When the reaction Mo(CO)6 → Mo(CO)5* + CO* at a full inhibitor layer of 1-hexyne (bound by BuCCH → C6H9* + ½ H2; 5.6 per nm²) on TiN(100) (clean surface) (cell footprint 1.78 nm²) is calculated with r2SCAN+rVV10 (remark: not checked against measurements; from a constrained structure, not a true saddle; the inhibitors move aside, over an unknown barrier), the energy of the transition state with respect to the separated reactants is 3.61 eV and the change in transition-state energy on inhibition, inhibited minus uninhibited, most favourable site on each surface is 4.69 eV.
We ran r2SCAN+rVV10 on the reaction C5H10F3OSi* + H* → C5H11F3OSi at a full inhibitor layer of (dimethylamino)dimethyl(3,3,3-trifluoropropyl)silane (bound by SiMe2(C2H4CF3)(NMe2) + H* → SiC5H10F3* + C2H7N; 2.1 per nm²) on a-SiO2 (4.1 OH/nm²) (cell footprint 1.45 nm²) (remark: this method missed its lab check on layers' densities and losses; one patch of a glass that a learned potential made; the reference surface relaxed to a lower form; the slab has a lower form) and found that its ΔE_rxn to the adsorbed products is 2.10 eV, its overall reaction energy to the desorbed, non-interacting products is 2.99 eV and its desorption energy of the gaseous by-product is 0.88 eV.
When the reaction [C6H5N]H* + Cu(hfac)2 → [C6H5N]Cu(hfac)* + Hhfac (Cu(hfac)2 = bis(hexafluoroacetylacetonato)copper) at a full inhibitor layer of aniline (bound by aniline → C6H6N* + ½ H2; 5.4 per nm²) on Cu (111), bare (at a gas pressure of 10 Pa, in a 1.48 nm² simulation cell) is calculated with transition-state theory on optB88-vdW//r2SCAN+rVV10 (remark: not checked against measurements; a lower path may exist; crowded by its periodic images; from a constrained structure, not a true saddle; the final products' energy is unknown; with estimated vibrations), the log10 of net reaction events per site per second at 150 °C, disregarding competing reactions is -61.0, the log10 of net reaction events per site per second at 250 °C, disregarding competing reactions is -48.8 and the log10 of net reaction events per site per second at 350 °C, disregarding competing reactions is -41.1.
We ran optB88-vdW//r2SCAN+rVV10 on the reaction C8H18O3P* → C8H17* + HO3P* at a full inhibitor layer of octylphosphonic acid (bound by OctPO3H2 → PC8H18O3* + ½ H2; 5.7 per nm²) on bare Ru(0001) (1.57 nm² cell) (remark: r2SCAN+rVV10 missed its lab check on layers' densities and losses) and found that its activation barrier is 2.97 eV.